{"formula": "gaseous TeOBr⁺", "case": "singlet, cation of: bromooxotellurium", "xc": "ωB97X-D3(BJ)", "distance between Te and O [Å]": 1.746, "distance between Te and Br [Å]": 2.370, "angle Br-Te-O [deg]": 105}